According to HISS, Au2HfRh (P4/mmm) has a second-order elastic constant C13 of 173.8 GPa, a second-order elastic constant C33 of 235.5 GPa, a second-order elastic constant C44 of 79.29 GPa, a νH of 0.376, a polycrystalline longitudinal sound velocity of 3.999 km s⁻¹ and a vt (polycrystal) of 1.785 km s⁻¹.
At the DFT-LDA level, Ga4NAs2Sb (I-4) shows an isotropic shear modulus μ (Hill approximation) of 46.15 GPa, an isotropic Young's modulus in the Voigt–Reuss–Hill (VRH) scheme of 117.0 GPa, a second-order elastic constant C11 of 128.5 GPa, a second-order elastic constant C12 of 61.31 GPa, a second-order elastic constant C13 of 62.95 GPa and a second-order elastic constant C33 of 124.2 GPa.